Calculations on an O atom (neighbours Ga at 1.96 Å (which has 4 O), Ga at 1.97 Å (4 O), Zn at 2.07 Å (3 O), Zn at 2.07 Å (4 O); 1.94 Å from the defect) at an O vacancy holding one H (charge +1; as H on metal; the missing O was bonded to 1 In, 1 Ga and 1 Zn; nearest metals Zn at 1.8 Å, Ga at 2.2 Å, In at 2.2 Å, Ga at 3.2 Å and Zn at 3.7 Å) in InGaZnO4 (amorphous, low density, 4.75 g/cm³) with LAK ΔSCF on r²SCAN geometries (remark: not checked against measurements; a learned potential made the glass; without the cell's charged background, about 0.2 eV higher per unit of positive charge) yield a core-electron binding energy shift ΔCEBE of O 1s from the O mean in the defect-free film of 0.83 eV.